DFT results

harmonic transition-state theory on r²SCAN+rVV10//rev-vdW-DF2 predicts that the reaction Mo(N(CH3)2)3* → Mo(N(CH3)2)2* + N(CH3)2* on Si-terminated Mo3Si(110) (remark: the same calculation in rev-vdW-DF2 missed its lab check on barriers) has a log10 of the forward rate constant in s⁻¹ at 200 °C of 9.8, a log10 of the forward rate constant in s⁻¹ at 300 °C of 10.5, a log10 of the forward rate constant in s⁻¹ at 400 °C of 10.9 and a log10 of the backward rate constant in site⁻¹ s⁻¹ at 300 °C and unit coverages of 5.7.

harmonic transition-state theory on rev-vdW-DF2 gives the reaction SiH2I2* → SiH2I* + I* on Si-terminated tetragonal WSi2(112) (remark: this method missed its lab check on barriers) a log10 of the forward rate constant in s⁻¹ at 200 °C of 11.1, a log10 of the forward rate constant in s⁻¹ at 300 °C of 11.4, a log10 of the forward rate constant in s⁻¹ at 400 °C of 11.6, a log10 of the backward rate constant in site⁻¹ s⁻¹ at 300 °C and unit coverages of -1.0 and a log10 of the reaction probability per gas-surface collision at 300 °C of -0.5.

harmonic transition-state theory on r²SCAN+rVV10//rev-vdW-DF2 predicts that the ligand detachment step on RuAl(100) with Al termination (Ru(CH3C(CH2)CH3)F4* → RuF4* + CH3C(CH2)CH3*) (remark: the same calculation in rev-vdW-DF2 missed its lab check on barriers; only an estimate, as no saddle converged) has a log10 of the forward rate constant in s⁻¹ at 200 °C of 3.5, a log10 of the forward rate constant in s⁻¹ at 300 °C of 5.4, a log10 of the forward rate constant in s⁻¹ at 400 °C of 6.7 and a log10 of the backward rate constant in site⁻¹ s⁻¹ at 300 °C and unit coverages of 11.4.

harmonic transition-state theory on optB88-vdW//rev-vdW-DF2 predicts that the reaction CH2CHCHC* → CHCHCHC* + H* on Al-terminated θ-CuAl2(001) (remark: the same calculation in rev-vdW-DF2 missed its lab check on barriers) has a log10 of the forward rate constant in s⁻¹ at 200 °C of 0.7, a log10 of the forward rate constant in s⁻¹ at 300 °C of 2.9, a log10 of the forward rate constant in s⁻¹ at 400 °C of 4.4 and a log10 of the backward rate constant in site⁻¹ s⁻¹ at 300 °C and unit coverages of 7.6.

harmonic transition-state theory on optB88-vdW//rev-vdW-DF2 gives SiCl3F(ads) → SiCl2F(ads) + Cl(ads) on Si-terminated TaSi2(10-12) (remark: the same calculation in rev-vdW-DF2 missed its lab check on barriers) a log10 of the forward rate constant in s⁻¹ at 200 °C of 5.7, a log10 of the forward rate constant in s⁻¹ at 300 °C of 6.8, a log10 of the forward rate constant in s⁻¹ at 400 °C of 7.6, a log10 of the backward rate constant in site⁻¹ s⁻¹ at 300 °C and unit coverages of -0.5 and a log10 of the reaction probability per gas-surface collision at 300 °C of -5.2.

harmonic transition-state theory on r²SCAN+rVV10//rev-vdW-DF2 predicts that the reaction Rh(cod)(Cp)* → Rh(cyclo[CH2CH2CHCHCH2CHCHCH])(Cp)* + H* on Rh(111) precovered with 3.8 NH per nm² (1.57 nm² cell, cod: 1,5-cyclooctadiene) (remark: the same calculation in rev-vdW-DF2 missed its lab check on clean surfaces' barriers; the slab's lower magnetic state isn't used; may be too fast, as any rise to the separated fragments isn't counted) has a log10 of the forward rate constant in s⁻¹ at 200 °C of 9.1, a log10 of the forward rate constant in s⁻¹ at 300 °C of 9.8 and a log10 of the forward rate constant in s⁻¹ at 400 °C of 10.4.

harmonic transition-state theory on optB88-vdW//rev-vdW-DF2 predicts that the reaction Cu(hfac)(cod)* + O* → Cu(CF3C(O)CC(CF3)O)(cod)* + OH* on Cu(111) (cod: 1,5-cyclooctadiene, hfac: hexafluoroacetylacetonate) (remark: the same calculation in rev-vdW-DF2 missed its lab check on barriers; the barrier may be too low, as DFT didn't follow the whole path) has a log10 k_fwd (s⁻¹ per site, unit coverages) at 200 °C of 8.5, a log10 k_fwd (s⁻¹ per site, unit coverages) at 300 °C of 9.3, a log10 k_fwd (s⁻¹ per site, unit coverages) at 400 °C of 9.8 and a log10 of the backward rate constant in site⁻¹ s⁻¹ at 300 °C and unit coverages of 7.4.

harmonic transition-state theory on optB88-vdW//rev-vdW-DF2 predicts that CH3C* + O* -> CH2C* + OH* on Ru (10-15) (remark: the same calculation in rev-vdW-DF2 missed its lab check on barriers) has a log10 k_fwd (s⁻¹ per site, unit coverages) at 200 °C of 1.1, a log10 k_fwd (s⁻¹ per site, unit coverages) at 300 °C of 3.0, a log10 k_fwd (s⁻¹ per site, unit coverages) at 400 °C of 4.3 and a log10 of the backward rate constant in site⁻¹ s⁻¹ at 300 °C and unit coverages of 2.8.

harmonic transition-state theory on optB88-vdW//rev-vdW-DF2 predicts that the conversion of SiH4* and F* into SiH3* and HF* over the silicon-terminated (10-11) facet of hexagonal MoSi2 (remark: the same calculation in rev-vdW-DF2 missed its lab check on barriers) has a log10 k_fwd (s⁻¹ per site, unit coverages) at 200 °C of -7.3, a log10 k_fwd (s⁻¹ per site, unit coverages) at 300 °C of -4.0, a log10 k_fwd (s⁻¹ per site, unit coverages) at 400 °C of -1.7 and a log10 of the backward rate constant in site⁻¹ s⁻¹ at 300 °C and unit coverages of 2.4.

harmonic transition-state theory on RPBE//rev-vdW-DF2 gives the reaction Mo(N(CH3)2)4* + O* → Mo(CH3NCH2)(N(CH3)2)3* + OH* on Mo(110) a log10 k_fwd (s⁻¹ per site, unit coverages) at 200 °C of 0.9, a log10 k_fwd (s⁻¹ per site, unit coverages) at 300 °C of 3.1, a log10 k_fwd (s⁻¹ per site, unit coverages) at 400 °C of 4.7 and a log10 of the backward rate constant in site⁻¹ s⁻¹ at 300 °C and unit coverages of 2.3.

harmonic transition-state theory on r²SCAN+rVV10//rev-vdW-DF2 predicts that the reaction CH3CCH2* → CH2CCH2* + H* on Al/Rh-terminated RhAl(110) (remark: the same calculation in rev-vdW-DF2 missed its lab check on barriers) has a log10 of the forward rate constant in s⁻¹ at 200 °C of 9.5, a log10 of the forward rate constant in s⁻¹ at 300 °C of 10.1, a log10 of the forward rate constant in s⁻¹ at 400 °C of 10.5 and a log10 of the backward rate constant in site⁻¹ s⁻¹ at 300 °C and unit coverages of 8.1.

harmonic transition-state theory on optB88-vdW//rev-vdW-DF2 gives the dissociation of adsorbed MoNCl4 into adsorbed MoCl4 and N on Mo/N-terminated β-Mo2N(001) (remark: the same calculation in rev-vdW-DF2 missed its lab check on barriers; the program warned about an electronic state; a much lower path may exist) a log10 of the forward rate constant in s⁻¹ at 200 °C of -2.4, a log10 of the forward rate constant in s⁻¹ at 300 °C of 0.2, a log10 of the forward rate constant in s⁻¹ at 400 °C of 2.0 and a log10 of the backward rate constant in site⁻¹ s⁻¹ at 300 °C and unit coverages of -8.3.

harmonic transition-state theory on r²SCAN+rVV10//rev-vdW-DF2 gives the C–O cleavage step CO(ad) → C(ad) + O(ad) on Ir(211) initially covered with 3.7 × 10¹⁴ O atoms per cm² (1.09 nm² cell) (remark: the same calculation in rev-vdW-DF2 missed its lab check on clean surfaces' barriers) a log10 of the forward rate constant in s⁻¹ at 200 °C of -16.3, a log10 of the forward rate constant in s⁻¹ at 300 °C of -11.4, a log10 of the forward rate constant in s⁻¹ at 400 °C of -7.9, a log10 of the backward rate constant in site⁻¹ s⁻¹ at 300 °C and unit coverages of 5.9 and a log₁₀ of the reaction probability per gas-surface collision at 300 °C, without blocking by the layer of -8.0.

harmonic transition-state theory on r²SCAN+rVV10//rev-vdW-DF2 predicts that H–N bond cleavage in adsorbed NH, leaving H* and N*, on IrAl(110) with mixed Al/Ir termination (remark: the same calculation in rev-vdW-DF2 missed its lab check on barriers) has a log10 of the forward rate constant in s⁻¹ at 200 °C of -2.3, a log10 of the forward rate constant in s⁻¹ at 300 °C of 0.5, a log10 of the forward rate constant in s⁻¹ at 400 °C of 2.4 and a log10 of the backward rate constant in site⁻¹ s⁻¹ at 300 °C and unit coverages of 1.7.

harmonic transition-state theory on RPBE//rev-vdW-DF2 predicts that CH3NCH2CH* dissociation into CH3N* and CH2CH* on the Ni/Si-terminated NiSi(111) surface has a log10 of the forward rate constant in s⁻¹ at 200 °C of -1.6, a log10 of the forward rate constant in s⁻¹ at 300 °C of 1.0, a log10 of the forward rate constant in s⁻¹ at 400 °C of 2.8 and a log10 of the backward rate constant in site⁻¹ s⁻¹ at 300 °C and unit coverages of -4.0.

harmonic transition-state theory on r²SCAN+rVV10//rev-vdW-DF2 predicts that the reaction HCl* → Cl* + H* on Si-terminated NbSi2(10-12) (remark: the same calculation in rev-vdW-DF2 missed its lab check on barriers; the saddle has no imaginary mode on a rigid slab; the saddle is mainly another motion than the bond's breaking) has a log10 of the forward rate constant in s⁻¹ at 200 °C of 11.8, a log10 of the forward rate constant in s⁻¹ at 300 °C of 11.7, a log10 of the forward rate constant in s⁻¹ at 400 °C of 11.7, a log10 of the backward rate constant in site⁻¹ s⁻¹ at 300 °C and unit coverages of -2.8 and a log10 of the reaction probability per gas-surface collision at 300 °C of -0.6.